Computed values

WTiC2 (R-3m), (10-10) surface, 4.4 Å film; DFT-PBE; density of states N(E) averaged over approximately EF ± 0.2 eV 0.447 states/eV per atom